Simulation summary

Within r2SCAN, RuLaBaO₄ [No. 107] is found to have a net moment of 0.14 μB per atom.
CaLaAsS [R3m] was studied in PBEsol, where its energy of formation equals -1.79 eV per atom.
Within r2SCAN, ScAlO₃ (scandium aluminate) [No. 11] is found to have a lowest optical phonon at the zone centre (negative if imaginary) of 124.2 cm⁻¹.
CuAg₂Mg [No. 139] was studied in r2SCAN, where its volume equals 16.0 Å³ per atom.
Cd5PbSSe5 [R3] was studied in PBEsol, where its energy of formation equals -0.50 eV per atom.
Within r2SCAN+D3(BJ), As5P3 [P3m1] (+2% uniaxial strain along [11-20]) is found to have a mean transverse strain of -0.558 %.
Within r2SCAN, ordered VGe₀.₂₅Sn₀.₇₅ [No. 38] is found to have an energy of formation of 0.45 eV per atom.
RhIr₂V [No. 123] was studied in HSE06, where its calculated band gap equals 0.00 eV.
WNbSe₃Te [No. 156] was studied in BEEF-vdW, where its elastic constant C33 equals 15.58 GPa, its elastic constant C44 equals 4.67 GPa and its Poisson's ratio (Hill average) equals 0.233.
Within PBEsol, ordered Mg₀.₅Zn₀.₅O [No. 59] (at p = 12 GPa) is found to have a lowest optical phonon at the zone centre (negative if imaginary) of 147.8 cm⁻¹, a mean lattice thermal conductivity at 300 K of 20.06 W/(m K) and a mean lattice thermal conductivity at 300 K with a single isotope of each element of 20.54 W/(m K).
Within HSE06, Sr2SeS2 [C2/m] is found to have a calculated smallest direct gap of 2.218 eV.
Within HSE06, NiAl [P6/mmm] (remark: without LO-TO splitting) is found to have a top optical phonon of 387 cm⁻¹.
Within SCAN+rVV10, InFrO₂ [No. 122] (uniaxial ε_[100] = +2%, ε⊥ = 0) is found to have an energy relative to the unstrained cell of 2.498 meV/atom and a uniaxial stress, positive in tension of 2.122 GPa.
Mg2LaTaO6 [R-3] was studied in SevenNet-l3i5+D3(BJ) (machine-learned potential), where its volume equals 12.9 Å³ per atom.
CdPb₂S₃ [No. 71] ((001)-plane biaxial strain: +4.5%) was studied in SG4 (remark: doubtful), where its mean electronic relative permittivity equals 14.08 and its long-wavelength refractive index (mean over directions) equals 3.752.
Sr₃SeO₆ [No. 148] was studied in r2SCAN0, where its calculated band gap equals 5.87 eV.